Simulation summary

Si0.5Ge0.5(100)-(2×1), with one H on each dimer atom, etch step (*Ge)(*Si)(*SiH)GeH + H2O(g) → (*Si)(*SiH)GeH(OH) + *GeH (H2O breaking the Ge-Ge back bond), at the Ge that starts bonded to H at 1.54, Si at 2.40, Si at 2.46 and Ge at 2.44 Å, whose 2.44 Å bond breaks, 1.22 nm² cell | r²SCAN+rVV10 (remark: one random arrangement of the alloy) | change in the cell's outward dipole (at the transition state, from the surface before the step): 0.16 e Å | Hirshfeld charge of the reacting O atom (at the transition state): -0.19 e | Hirshfeld charge of the reacting H atom (at the transition state): 0.03 e | change in the cell's outward dipole (with the products adsorbed, from the surface before the step): 0.09 e Å
Pd2Al3 (space group #164), D513 structure, in shear on (10-11) along [-12-10], other stresses relaxed | DFT-r2SCAN (remark: not checked against measurements; the indices depend on the axes' setting, which may be turned 180° about c from the usual one; approximate; only a few wavevectors were tested) | true stress at the first instability (an elastic one): 13.6 GPa | engineering shear strain at the first instability: 22.5 %
sublimation Ga2(C7H16NO)2(tBu)4(s) → Ga2(C7H16NO)2(tBu)4(g) (C7H16NO has SMILES CC(C)(C)NCCC[O-]), molecular crystal, space group C2/c, 4 formula units per primitive cell, an ordered model of a disordered crystal | r²SCAN-D4//rev-vdW-DF2 (remark: the same calculation in rev-vdW-DF2 missed its lab check on differences between like compounds) | static sublimation energy (no vibrations): 160.1 kJ/mol | sublimation enthalpy at 298 K (estimated as the static energy minus 2RT): 155.2 kJ/mol | D4 dispersion part of the static sublimation energy: 111.2 kJ/mol
the reaction SiH2Cl2* → SiHCl2* + H* on Si-terminated Mo3Si(110) precovered with 8.9 Si per nm², 1.35 nm² cell | rev-vdW-DF2 (remark: this method missed its lab check on clean surfaces' barriers; it binds differently on the clean surface) | energy of the transition state less that on the clean surface, both relative to the gas: 1.25 eV
bare NiAl(110), ordered monolayer of the carboxylic acid C3H6O2 (R-COOH → RCOO* + ½ H2, R = ethyl), 3.46 molecules per nm², 2 per cell | rev-vdW-DF2 (remark: this kind of calculation missed its lab check) | monolayer thickness (from the uncoated surface's top atom to the molecules', not counting H): 4.5 Å
intermediate minimum on the potential energy surface for the gas-phase ligand exchange RhF6 + SiCl4 → RhClF5 + SiCl3F, quartet, whose only reacting bonds are the old Rh-F and the new Si-F | ωB97X-D3(BJ) | Si-F distance (bond that the reaction forms): 1.65 Å | Si-F Mayer bond order (bond that the reaction forms): 0.87
Re (space group #194), self-supporting film (orientation (10-11), thickness 0.42 nm), 4 atomic layers, both faces Re-terminated and cut 0.35 Å above the next layer, 300 K, current along [1-210] | PBEsol + non-self-consistent spin-orbit coupling on rescaled r²SCAN geometries (remark: not checked against measurements; very sensitive to the Fermi level) | ballistic conductance per width: 6.22 G₀/nm | ballistic conductance per cross-sectional area: 1.15 ×10¹⁵ S/m² | ratio to the bulk's ballistic conductance per area: 1.18 | ratio to the bulk's conductivity (at the same constant relaxation time): 0.836
pristine (110) facet of Cu, ordered monolayer of the amine C18H39N (R-NH2 → RNH2*, R = octadecyl), 5.58 molecules per nm², 1 per cell | optB88-vdW on rev-vdW-DF2 geometries (remark: not checked against measurements; a thicker slab binds a little more weakly) | reaction energy per molecule (from the uncoated surface and the gas, negative if favourable): -2.78 eV
pristine (111) facet of Ni, ordered monolayer of the alcohol C8H18O (R-OH → RO* + ½ H2, R = octyl), 3.85 molecules per nm², 1 per cell | optB88-vdW on rev-vdW-DF2 geometries (remark: not checked against measurements) | reaction energy per molecule (from the uncoated surface and the gas, negative if favourable): -1.50 eV
C (space group #227), complex of a substitutional aluminum impurity and a substitutional aluminum impurity (Al_C–Al_C), in its lowest form at each charge | DD-r²SCAN (remark: the pair may not be bound) | transition level above valence band (0/-1): 4.05 eV | pressure coefficient of the transition level's height above the valence band (0/-1): 10 meV/GPa | pressure coefficient of the transition level's depth below the conduction band (0/-1): -4 meV/GPa
a free-standing (001) film of 6 cation layers cut from monoclinic (P21/c) Hf0.5Zr0.5O2, Hf and Zr in alternate planes, 2×1 cell, bare, doped with 1 Be for Hf and 1 O vacancy per 53 Å² cell, dopants in the outermost cation layer at the face with the lower vacuum level before doping | r²SCAN+rVV10 (remark: not checked against measurements) | solution energy (taking up wurtzite BeO and giving off monoclinic HfO2): 0.483 eV per Be | change on doping in the vacuum-level step (face with the higher vacuum level before doping minus face with the lower vacuum level before doping): 0.23 eV
OH-terminated amorphous SiO2 (4.1 OH/nm²), reaction O-Si(OMe)3* + H2O → O-Si(OH)(OMe)2* + MeOH (co-reactant's ligand exchange; following O-H* + Si(OMe)4 → O-Si(OMe)3* + MeOH; the grafted Si is bonded to one O of the surface), 1.45 nm² cell | HSE06-D3(BJ)//r²SCAN+rVV10 (remark: not checked against measurements; one patch of a glass that a learned potential made) | adsorption energy before reaction (negative if bound): -0.46 eV | reaction energy (from the separated reactants to the separated products): 0.22 eV | reaction energy (from the separated reactants to the separated products, at the best site found): 0.01 eV | reaction energy (from the separated reactants to the adsorbed products, before desorption): -0.10 eV | desorption energy of the gaseous product: 0.31 eV